RhTi3S6 [R-3] by r2SCAN → volume-normalised absorption cross-section of a small spherical particle in water over 400–700 nm 17 μm²/μm³, volume-normalised absorption cross-section of a small spherical particle in water over 700–1350 nm 9.2 μm²/μm³
Ba2Ir3SbO12 [C2] by r2SCAN → effective hole mass parallel to b 4.2 mₑ, hole eff. mass (3° from a) 6.7 mₑ, valence-band hole effective mass at an angle of 3° to the reciprocal axis c* 22 mₑ
YRu2RhB [P4/mmm] by r2SCAN → λ_dip (reflectance) 600 nm, R_min at the reflectivity dip 40 %
MnRh5S8 [F-43m] by r2SCAN → average partial charge on manganese by Bader partitioning 1.19 e, average partial charge on rhodium by Bader partitioning 0.59 e, average partial charge on sulfur by Bader partitioning -0.52 e